## NbAl2LiO6 in #146
r²SCAN results
hole effective mass (harmonic mean over directions): 2.297 mₑ
G_Hill: 90.12 GPa
isotropic Young's modulus in the Voigt–Reuss–Hill (VRH) scheme: 230.5 GPa
stiffness matrix element C11: 336.5 GPa
stiffness matrix element C12: 150.6 GPa

## CsSc2F7 in Cmmm
optB88-vdW results
hole effective mass (harmonic mean over directions): 2.844 mₑ

## Rb6Au4BrCl in I4/mmm
vdW-DF-C09 results
hole effective mass (harmonic mean over directions): 0.255 mₑ

## TlLi2AsI6 in #148
r2SCAN+SOC results
hole effective mass (harmonic mean over directions): 0.454 mₑ

## Al4Sr6As5P3 in #1
MS-B86bl results
hole effective mass (harmonic mean over directions): 0.363 mₑ

## CaAl2Ge2O8 in P-3
HSE results
remark: doubtful
hole effective mass (harmonic mean over directions): 5.018 mₑ

## Ba3SrCd2S6 in Cm
GGA-PBEsol results
remark: doubtful
hole effective mass (harmonic mean over directions): 0.640 mₑ

## GaScYN3 in #156
LDA results
hole effective mass (harmonic mean over directions): 0.646 mₑ

## BiZnBaH in #156
GGA-PBEsol results
hole effective mass (harmonic mean over directions): 0.074 mₑ
G_Hill: 29.44 GPa
isotropic Young's modulus in the Voigt–Reuss–Hill (VRH) scheme: 71.50 GPa
stiffness matrix element C11: 99.82 GPa
stiffness matrix element C12: 25.59 GPa

## Ga3AlP2Sb2 in Cmm2
GGA-PBEsol results
remark: doubtful: the gap is so narrow that the bands may be inverted
hole effective mass (harmonic mean over directions): 0.109 mₑ

## CsKAuSb in Ama2
r²SCAN results
remark: doubtful
hole effective mass (harmonic mean over directions): 1.325 mₑ

## LiNbIrIn in F-43m
GGA-PBEsol results
hole effective mass (harmonic mean over directions): 0.250 mₑ
G_Hill: 76.26 GPa
isotropic Young's modulus in the Voigt–Reuss–Hill (VRH) scheme: 199.0 GPa
stiffness matrix element C11: 234.3 GPa
stiffness matrix element C12: 137.8 GPa